First-principles data

Na2ScAgCl6 (sodium scandium silver chloride) (R3), Vac_{Na} (q = 0) (site 2 of 2), supercell size: 30 atoms; r2SCAN+D3(BJ)-ATM; total spin magnetic moment of the cell: 1 μ_B; maximum atom-resolved spin moment: 0.253 μ_B
hcp Ba (P63/mmc), (0001) surface, d_slab = 10.7 Å; DFT-PBEsol; surface formation energy: 0.4 J/m²
Ti2Cu2Al11Ga (P1), far pair; DFT-PBEsol; electronic DOS in a window of about ±0.4 eV centered on the Fermi energy: 0.354 states/eV per atom
intermetallic Mg3HfAu4 (P4/mmm), Li_{Mg} (site 1 of 2), 1 of 12 replaced; r2SCAN+rVV10; electronic DOS in a window of about ±0.4 eV centered on the Fermi energy: 0.435 states/eV per atom
FrCdP (P4/nmm), (100) surface, 11.2 Å film; mBEEF; ionization energy: 3.2 eV
hexagonal InGaO3 (P63/mmc), Rh substituting for In, 1 in 6; TPSS (remark: doubtful: it includes the strain energy of another functional's geometry); ΔE_sub: 2.3 eV
intermetallic Ti3Ir2Pt, film, in (101) orientation,, thickness ≈ 11 Å, indexed as {301} in the underlying tetragonal cell, Ni substituted for the outermost Ir; vdW-DF2; electronic DOS in a window of about ±0.2 eV centered on the Fermi energy: 1.097 states/eV per atom
L12 MnNi3 (Pm-3m), V substituting for Mn, 1 in 8; DFT-r2SCAN (remark: doubtful); ΔE_sub: 0.0 eV
intermetallic RhCu2Al4 (Cmmm), Cu_{Rh} (q = 0), supercell size: 42 atoms; vdW-DF; electronic DOS in a window of about ±0.4 eV centered on the Fermi energy: 0.220 states/eV per atom
CaNi4Si6 (calcium nickel silicide) (I-42m); r2SCAN+rVV10; electronic DOS in a window of about ±0.4 eV centered on the Fermi energy: 0.327 states/eV per atom
NbZrCGe (P-3m1), Ge_{Nb} (q = 0), relative to the pure elements, supercell of 32 atoms; r2SCAN-L (remark: doubtful: it includes the strain energy of another functional's geometry); energy of formation: 4.5 eV
ordered Sr0.25Ca0.75Cu (P3m1), Ag_{Cu} (site 2 of 4), 1 of 16 replaced; DFT-HSE06; electronic DOS in a window of about ±0.4 eV centered on the Fermi energy: 0.510 states/eV per atom